Simulation summary

| Formula | Theory | ΔE vs. initial structure [eV] |
|---|---|---|
| Si: silicon with 1 F and 2 Si added, structure 730f58 | PBEsol | 0.30 |